Relaxed structures from a DFT study of Be on Ga's site at the Ga core of the 30° Shockley partial in GaSb (F-43m)

They can include metastable forms and reference structures, such as a clean host or a free molecule. Learned potentials proposed many of the starting structures, and made any amorphous part.

The defect in the perfect supercell (BeGa287Sb288, charge -1), relaxed in r2SCAN:
576
Lattice="22.5373 -21.2484 0 22.5373 21.2484 0 0 0 17.3492" pbc="T T T"
Sb 22.535 -18.593 -0.001
Ga 25.039 -17.706 -0.001
Sb 17.529 -15.054 0
Sb 25.043 -15.05 0
Ga 20.032 -14.165 0
Ga 27.548 -14.162 -0.001
Sb 12.521 -11.511 0
Sb 20.035 -11.508 0
Sb 27.553 -11.507 0
Ga 15.025 -10.624 0
Ga 22.54 -10.623 0.001
Sb 15.025 -7.968 0
Sb 22.542 -7.966 0.001
Ga 10.014 -7.082 0
Ga 17.53 -7.081 0
Ga 25.049 -7.083 0
Sb 10.015 -4.426 0
Sb 17.53 -4.424 0
Sb 25.047 -4.427 0
Ga 5.003 -3.542 0
Ga 12.519 -3.539 0
Ga 20.035 -3.538 0
Sb 5.005 -0.885 0
Sb 12.52 -0.883 0
Sb 20.034 -0.882 0
Sb 27.551 -0.888 -0.001
Sb 42.565 -0.89 -0.001
Ga 7.509 0.003 0
Ga 15.024 0.005 0
Ga 22.54 0.002 0
Ga 45.066 -0.002 -0.001
Sb 37.562 2.648 -0.001
Sb 7.512 2.659 0
Sb 15.024 2.66 0
Sb 22.538 2.658 0
Sb 30.053 2.652 -0.001
Ga 10.016 3.548 0
Ga 25.043 3.541 -0.001
Ga 32.558 3.536 -0.001
Ga 40.063 3.537 -0.001
Ga 17.528 3.55 0.001
Sb 10.021 6.203 0
Sb 17.525 6.205 -0.001
Sb 25.041 6.197 0
Sb 32.555 6.193 0
Ga 12.523 7.101 -0.001
Ga 20.029 7.09 0
Ga 27.545 7.081 0
Ga 35.059 7.08 0
Sb 27.544 9.738 0
Ga 22.529 10.626 0
Ga 30.048 10.623 0
Sb 22.529 13.281 -0.002
Sb 30.047 13.279 0
Ga 25.033 14.165 0
Sb 25.036 16.821 0
Ga 20.015 17.7 -0.001
Ga 36.338 -7.104 2.111
Ga 21.282 -17.707 2.168
Sb 21.286 -15.05 2.168
Sb 28.8 -15.049 2.168
Ga 16.277 -14.168 2.168
Ga 23.791 -14.164 2.168
Sb 16.277 -11.511 2.169
Sb 23.794 -11.507 2.169
Sb 31.31 -11.505 2.166
Ga 11.268 -10.625 2.169
Ga 18.782 -10.624 2.169
Ga 26.3 -10.623 2.168
Sb 11.267 -7.968 2.169
Sb 18.783 -7.967 2.169
Sb 26.308 -7.967 2.166
Sb 33.818 -7.962 2.155
Ga 13.772 -7.082 2.169
Ga 21.289 -7.081 2.169
Ga 28.819 -7.086 2.159
Sb 6.257 -4.427 2.169
Sb 13.773 -4.426 2.169
Sb 21.288 -4.424 2.169
Sb 28.808 -4.429 2.166
Sb 36.307 -4.441 2.154
Ga 31.317 -3.55 2.158
Ga 38.808 -3.554 2.158
Ga 8.761 -3.54 2.169
Ga 16.277 -3.539 2.169
Ga 23.795 -3.541 2.168
Sb 1.247 -0.887 2.168
Sb 8.763 -0.884 2.169
Sb 16.277 -0.883 2.169
Sb 23.793 -0.885 2.168
Sb 31.308 -0.893 2.165
Sb 38.812 -0.895 2.165
Ga 3.75 0 2.168
Ga 11.267 0.004 2.169
Ga 18.782 0.005 2.169
Ga 26.299 -0.002 2.168
Ga 33.817 -0.018 2.157
Ga 41.312 -0.005 2.167
Sb 33.81 2.642 2.165
Sb 3.754 2.656 2.168
Sb 11.268 2.659 2.168
Sb 18.78 2.66 2.169
Sb 26.296 2.654 2.168
Sb 41.317 2.653 2.168
Ga 6.258 3.544 2.168
Ga 13.773 3.549 2.169
Ga 21.285 3.545 2.169
Ga 28.801 3.538 2.168
Ga 36.311 3.535 2.167
Sb 13.772 6.204 2.166
Sb 21.283 6.2 2.168
Sb 28.798 6.195 2.169
Sb 36.311 6.193 2.169
Ga 8.767 7.089 2.167
Ga 16.272 7.103 2.163
Ga 23.787 7.084 2.168
Ga 31.303 7.08 2.169
Sb 23.785 9.74 2.168
Sb 31.301 9.737 2.169
Sb 16.265 9.759 2.152
Ga 11.279 10.633 2.158
Ga 18.772 10.631 2.167
Ga 26.289 10.624 2.168
Sb 18.757 13.284 2.151
Sb 26.289 13.28 2.168
Ga 21.263 14.163 2.162
Ga 28.793 14.165 2.169
Sb 21.276 16.82 2.166
Ga 23.78 17.704 2.168
Sb 22.535 -18.593 4.337
Ga 25.039 -17.706 4.337
Sb 17.53 -15.053 4.337
Sb 25.043 -15.05 4.338
Ga 20.033 -14.165 4.337
Ga 27.547 -14.163 4.337
Sb 12.521 -11.511 4.338
Sb 20.035 -11.509 4.338
Sb 27.551 -11.508 4.337
Ga 15.025 -10.625 4.337
Ga 22.54 -10.623 4.337
Ga 30.058 -10.623 4.335
Sb 15.025 -7.968 4.338
Sb 22.544 -7.966 4.337
Sb 30.061 -7.968 4.335
Ga 10.014 -7.082 4.338
Ga 17.53 -7.081 4.338
Ga 25.052 -7.084 4.334
Ga 32.57 -7.089 4.327
Sb 10.015 -4.426 4.338
Sb 17.53 -4.425 4.338
Sb 25.047 -4.427 4.337
Sb 32.56 -4.431 4.334
Sb 40.061 -4.431 4.333
Ga 35.069 -3.554 4.326
Ga 5.002 -3.542 4.337
Ga 12.519 -3.539 4.338
Ga 20.035 -3.539 4.338
Ga 27.555 -3.546 4.334
Sb 5.005 -0.885 4.337
Sb 12.52 -0.883 4.338
Sb 20.034 -0.882 4.338
Sb 27.552 -0.889 4.336
Sb 35.061 -0.895 4.335
Sb 42.567 -0.888 4.336
Ga 7.509 0.002 4.337
Ga 15.024 0.005 4.338
Ga 22.54 0.001 4.337
Ga 30.058 -0.005 4.334
Ga 37.563 -0.008 4.334
Sb 37.563 2.65 4.337
Sb 7.511 2.658 4.337
Sb 15.024 2.66 4.338
Sb 22.538 2.658 4.338
Sb 30.053 2.652 4.336
Ga 10.016 3.546 4.337
Ga 25.043 3.541 4.337
Ga 32.559 3.533 4.333
Ga 40.065 3.538 4.337
Ga 17.527 3.551 4.336
Sb 10.018 6.201 4.337
Sb 17.524 6.207 4.333
Sb 25.04 6.197 4.338
Sb 32.555 6.192 4.337
Ga 12.522 7.09 4.336
Ga 20.03 7.087 4.337
Ga 27.545 7.081 4.337
Ga 35.059 7.08 4.337
Sb 12.523 9.744 4.334
Sb 20.028 9.742 4.334
Sb 27.543 9.738 4.338
Ga 15.028 10.631 4.333
Ga 22.531 10.626 4.337
Ga 30.047 10.623 4.338
Sb 15.018 13.284 4.32
Sb 22.526 13.282 4.332
Sb 30.046 13.28 4.338
Ga 17.523 14.159 4.333
Ga 25.031 14.164 4.336
Sb 25.036 16.821 4.337
Ga 20.025 17.703 4.336
Ga 22.532 21.247 4.337
Ga 21.283 -17.708 6.506
Sb 21.286 -15.051 6.506
Sb 28.799 -15.049 6.506
Ga 16.277 -14.167 6.506
Ga 23.79 -14.164 6.506
Sb 16.278 -11.51 6.506
Sb 23.793 -11.508 6.506
Sb 31.306 -11.507 6.506
Ga 11.268 -10.625 6.506
Ga 18.782 -10.623 6.506
Ga 26.299 -10.624 6.506
Sb 11.267 -7.968 6.506
Sb 18.785 -7.967 6.506
Sb 26.3 -7.968 6.506
Sb 33.811 -7.967 6.506
Ga 13.772 -7.082 6.506
Ga 21.291 -7.082 6.506
Ga 28.808 -7.086 6.505
Ga 36.318 -7.089 6.505
Sb 6.257 -4.427 6.506
Sb 13.773 -4.425 6.506
Sb 21.289 -4.425 6.506
Sb 28.805 -4.429 6.505
Sb 36.31 -4.432 6.505
Ga 8.761 -3.54 6.506
Ga 16.277 -3.538 6.506
Ga 23.795 -3.542 6.506
Ga 31.312 -3.548 6.504
Ga 38.814 -3.55 6.505
Sb 1.248 -0.886 6.506
Sb 8.762 -0.884 6.506
Sb 16.277 -0.882 6.506
Sb 23.794 -0.885 6.506
Sb 31.307 -0.89 6.505
Sb 38.812 -0.892 6.506
Ga 3.751 0 6.506
Ga 11.267 0.003 6.506
Ga 18.781 0.007 6.506
Ga 26.3 -0.003 6.505
Ga 33.812 -0.007 6.505
Ga 41.315 -0.004 6.506
Sb 3.755 2.656 6.506
Sb 11.268 2.659 6.506
Sb 18.779 2.663 6.507
Sb 26.296 2.654 6.506
Sb 33.808 2.651 6.506
Sb 41.317 2.653 6.506
Ga 6.259 3.544 6.506
Ga 13.772 3.547 6.506
Ga 21.285 3.544 6.506
Ga 28.802 3.538 6.505
Ga 36.312 3.537 6.506
Sb 13.772 6.202 6.507
Sb 21.282 6.2 6.506
Sb 28.798 6.195 6.506
Sb 36.311 6.194 6.506
Ga 8.767 7.087 6.506
Ga 16.276 7.09 6.506
Ga 23.787 7.084 6.506
Ga 31.303 7.079 6.506
Sb 16.273 9.744 6.506
Sb 23.785 9.74 6.506
Sb 31.301 9.736 6.506
Ga 11.276 10.626 6.506
Ga 18.778 10.625 6.505
Ga 26.289 10.624 6.506
Sb 18.774 13.281 6.506
Sb 26.285 13.28 6.506
Ga 21.278 14.163 6.506
Ga 28.79 14.165 6.506
Sb 21.279 16.82 6.506
Ga 23.782 17.705 6.506
Sb 22.535 -18.593 8.675
Ga 25.039 -17.706 8.675
Sb 17.53 -15.053 8.675
Sb 25.043 -15.05 8.675
Ga 20.033 -14.166 8.675
Ga 27.547 -14.164 8.676
Sb 12.52 -11.511 8.675
Sb 20.035 -11.509 8.675
Sb 27.55 -11.508 8.676
Ga 15.025 -10.624 8.675
Ga 22.54 -10.623 8.675
Ga 30.057 -10.623 8.678
Sb 15.025 -7.968 8.675
Sb 22.544 -7.967 8.676
Sb 30.059 -7.968 8.676
Ga 10.014 -7.082 8.675
Ga 17.53 -7.081 8.675
Ga 25.051 -7.084 8.678
Ga 32.568 -7.088 8.683
Sb 10.015 -4.425 8.675
Sb 17.53 -4.425 8.675
Sb 25.047 -4.428 8.675
Sb 32.559 -4.43 8.675
Sb 40.06 -4.431 8.679
Ga 35.067 -3.552 8.682
Ga 5.002 -3.542 8.675
Ga 12.519 -3.538 8.675
Ga 20.035 -3.538 8.675
Ga 27.555 -3.546 8.676
Sb 5.005 -0.886 8.675
Sb 12.52 -0.882 8.675
Sb 20.035 -0.882 8.675
Sb 27.552 -0.889 8.675
Sb 35.06 -0.894 8.676
Sb 42.567 -0.888 8.676
Ga 7.509 0.002 8.675
Ga 15.024 0.005 8.675
Ga 22.541 0.001 8.675
Ga 30.058 -0.005 8.676
Ga 37.563 -0.007 8.677
Sb 7.511 2.658 8.675
Sb 15.024 2.661 8.676
Sb 22.538 2.657 8.675
Sb 30.054 2.652 8.675
Sb 37.563 2.651 8.675
Ga 10.016 3.546 8.675
Ga 25.044 3.54 8.674
Ga 32.559 3.534 8.677
Ga 40.065 3.538 8.675
Ga 17.527 3.552 8.677
Sb 10.018 6.201 8.676
Sb 17.524 6.208 8.68
Sb 25.041 6.197 8.674
Sb 32.555 6.192 8.676
Ga 12.522 7.091 8.676
Ga 20.03 7.087 8.675
Ga 27.545 7.081 8.675
Ga 35.058 7.081 8.675
Sb 12.523 9.745 8.679
Sb 20.028 9.742 8.677
Sb 27.543 9.738 8.675
Ga 15.028 10.632 8.679
Ga 22.532 10.626 8.675
Ga 30.048 10.623 8.675
Sb 15.018 13.285 8.692
Sb 22.525 13.281 8.68
Sb 30.046 13.28 8.674
Ga 17.523 14.159 8.678
Ga 25.031 14.164 8.677
Sb 25.035 16.821 8.675
Ga 20.024 17.703 8.676
Ga 22.532 21.247 8.675
Ga 21.282 -17.708 10.844
Sb 21.286 -15.051 10.844
Sb 28.8 -15.049 10.845
Ga 16.277 -14.167 10.844
Ga 23.79 -14.165 10.844
Sb 16.277 -11.51 10.843
Sb 23.793 -11.508 10.844
Sb 31.309 -11.505 10.847
Ga 11.268 -10.624 10.843
Ga 18.781 -10.623 10.843
Ga 26.299 -10.623 10.845
Sb 11.267 -7.968 10.843
Sb 18.783 -7.967 10.844
Sb 26.307 -7.967 10.847
Ga 13.772 -7.081 10.843
Ga 21.288 -7.081 10.844
Sb 6.257 -4.427 10.844
Sb 13.773 -4.425 10.844
Sb 21.288 -4.425 10.844
Sb 28.808 -4.43 10.845
Ga 8.761 -3.539 10.844
Ga 16.277 -3.538 10.843
Ga 23.795 -3.542 10.844
Sb 1.247 -0.887 10.844
Sb 8.763 -0.883 10.844
Sb 16.277 -0.882 10.844
Sb 23.793 -0.885 10.844
Sb 31.309 -0.892 10.845
Sb 38.811 -0.894 10.846
Ga 3.75 0 10.844
Ga 11.267 0.005 10.844
Ga 18.782 0.005 10.843
Ga 26.299 -0.003 10.843
Ga 41.312 -0.005 10.845
Sb 33.81 2.644 10.846
Sb 3.755 2.656 10.844
Sb 11.268 2.661 10.845
Sb 18.78 2.661 10.844
Sb 26.296 2.654 10.843
Sb 41.317 2.653 10.844
Ga 6.259 3.544 10.844
Ga 21.286 3.545 10.844
Ga 28.801 3.538 10.843
Ga 36.311 3.537 10.844
Ga 13.772 3.55 10.844
Sb 13.772 6.205 10.847
Sb 21.283 6.2 10.844
Sb 28.798 6.195 10.844
Sb 36.31 6.194 10.843
Ga 8.767 7.09 10.845
Ga 16.272 7.104 10.85
Ga 23.788 7.084 10.843
Ga 31.303 7.081 10.843
Sb 23.786 9.74 10.844
Sb 31.301 9.738 10.844
Ga 18.773 10.63 10.844
Ga 26.29 10.623 10.844
Sb 26.288 13.28 10.844
Ga 21.263 14.163 10.85
Ga 28.793 14.165 10.844
Sb 21.276 16.82 10.847
Ga 23.78 17.704 10.844
Sb 33.816 -7.959 10.856
Ga 28.818 -7.086 10.853
Ga 36.336 -7.102 10.899
Sb 36.305 -4.44 10.854
Ga 38.806 -3.554 10.853
Ga 31.316 -3.55 10.852
Ga 33.817 -0.016 10.854
Sb 16.265 9.759 10.86
Ga 11.278 10.635 10.854
Sb 18.758 13.284 10.86
Sb 22.535 -18.594 13.013
Ga 25.038 -17.706 13.013
Sb 17.529 -15.053 13.012
Sb 25.043 -15.05 13.013
Ga 20.032 -14.165 13.012
Ga 27.548 -14.162 13.013
Sb 12.521 -11.51 13.012
Sb 20.034 -11.508 13.012
Sb 27.552 -11.507 13.013
Ga 15.025 -10.624 13.012
Ga 22.539 -10.623 13.012
Ga 30.057 -10.619 13.017
Sb 15.025 -7.967 13.012
Sb 22.541 -7.966 13.012
Sb 30.078 -7.965 13.02
Ga 10.014 -7.082 13.012
Ga 17.53 -7.08 13.012
Ga 25.048 -7.084 13.013
Sb 10.015 -4.426 13.012
Sb 17.53 -4.424 13.012
Sb 25.047 -4.427 13.012
Sb 32.571 -4.439 13.013
Sb 40.054 -4.439 13.022
Ga 5.002 -3.542 13.012
Ga 12.519 -3.538 13.012
Ga 20.035 -3.538 13.012
Ga 27.555 -3.546 13.014
Sb 5.005 -0.885 13.012
Sb 12.52 -0.882 13.012
Sb 20.035 -0.882 13.012
Sb 27.552 -0.889 13.012
Sb 35.065 -0.915 13.02
Sb 42.564 -0.891 13.013
Ga 7.509 0.003 13.013
Ga 15.024 0.006 13.012
Ga 22.54 0.002 13.012
Ga 30.058 -0.006 13.014
Ga 37.559 -0.009 13.017
Ga 45.066 -0.002 13.013
Sb 37.562 2.649 13.012
Sb 7.513 2.659 13.013
Sb 15.024 2.661 13.013
Sb 22.538 2.658 13.012
Sb 30.053 2.652 13.012
Ga 10.016 3.549 13.013
Ga 25.043 3.541 13.012
Ga 32.558 3.537 13.012
Ga 40.064 3.538 13.013
Ga 17.528 3.551 13.012
Sb 10.021 6.204 13.013
Sb 17.526 6.206 13.014
Sb 25.041 6.197 13.012
Sb 32.555 6.194 13.012
Ga 12.523 7.101 13.015
Ga 20.03 7.09 13.012
Ga 27.545 7.081 13.012
Ga 35.059 7.081 13.012
Sb 20.026 9.744 13.014
Sb 27.544 9.738 13.012
Sb 12.528 9.753 13.023
Ga 22.53 10.625 13.012
Ga 30.048 10.623 13.012
Ga 15.02 10.693 13.021
Sb 22.528 13.281 13.014
Sb 30.047 13.28 13.012
Ga 17.462 14.148 13.02
Ga 25.032 14.165 13.012
Sb 25.036 16.821 13.013
Ga 20.015 17.7 13.014
Ga 32.598 -7.101 13.063
Ga 35.09 -3.579 13.062
Sb 14.942 13.338 13.151
Ga 21.277 -17.711 15.181
Sb 21.284 -15.053 15.181
Sb 28.806 -15.042 15.181
Ga 16.277 -14.167 15.181
Ga 23.788 -14.166 15.181
Sb 16.278 -11.51 15.181
Sb 23.791 -11.509 15.181
Sb 31.324 -11.491 15.181
Ga 11.268 -10.625 15.181
Ga 18.782 -10.623 15.181
Ga 26.297 -10.624 15.181
Ga 33.819 -10.558 15.181
Sb 11.268 -7.968 15.181
Sb 18.783 -7.966 15.181
Sb 26.302 -7.968 15.181
Sb 33.971 -7.912 15.181
Ga 13.772 -7.082 15.181
Ga 21.289 -7.081 15.181
Ga 28.81 -7.088 15.181
Be 36.31 -7.086 15.18
Sb 36.311 -4.605 15.179
Sb 6.257 -4.427 15.181
Sb 13.773 -4.425 15.181
Sb 21.288 -4.424 15.181
Sb 28.809 -4.431 15.18
Ga 31.32 -3.553 15.18
Ga 38.753 -3.578 15.179
Ga 8.761 -3.54 15.181
Ga 16.277 -3.538 15.181
Ga 23.795 -3.541 15.181
Sb 1.248 -0.886 15.181
Sb 8.763 -0.884 15.181
Sb 16.277 -0.882 15.181
Sb 23.793 -0.885 15.18
Sb 31.309 -0.894 15.18
Sb 38.803 -0.915 15.18
Ga 3.752 0.002 15.181
Ga 11.267 0.004 15.181
Ga 18.782 0.006 15.181
Ga 26.299 -0.003 15.18
Ga 33.816 -0.01 15.18
Ga 41.301 -0.015 15.181
Sb 33.809 2.648 15.18
Sb 41.312 2.645 15.181
Sb 3.757 2.659 15.181
Sb 11.269 2.659 15.181
Sb 18.78 2.662 15.181
Sb 26.296 2.654 15.18
Ga 6.261 3.55 15.181
Ga 21.285 3.546 15.181
Ga 28.801 3.538 15.18
Ga 36.311 3.537 15.18
Ga 13.772 3.55 15.181
Sb 13.773 6.204 15.182
Sb 21.282 6.201 15.181
Sb 28.798 6.195 15.181
Sb 36.311 6.194 15.18
Ga 8.774 7.101 15.181
Ga 16.274 7.102 15.181
Ga 23.787 7.084 15.18
Ga 31.303 7.08 15.181
Sb 23.785 9.74 15.181
Sb 31.301 9.737 15.181
Sb 16.263 9.754 15.18
Ga 18.767 10.635 15.18
Ga 26.289 10.624 15.181
Sb 18.762 13.288 15.18
Sb 26.288 13.28 15.181
Ga 21.266 14.163 15.181
Ga 28.792 14.165 15.181
Sb 21.277 16.82 15.181
Ga 23.779 17.705 15.181
Sb 14.942 13.338 17.208
Ga 30.059 -10.619 17.344
Sb 30.079 -7.965 17.341
Ga 32.599 -7.102 17.298
Sb 32.572 -4.44 17.346
Sb 40.054 -4.439 17.337
Ga 35.091 -3.58 17.296
Ga 27.555 -3.546 17.346
Sb 35.065 -0.916 17.34
Ga 30.057 -0.006 17.346
Ga 37.559 -0.011 17.343
Sb 20.025 9.745 17.347
Sb 12.529 9.752 17.338
Ga 15.02 10.693 17.339
Ga 17.462 14.147 17.339
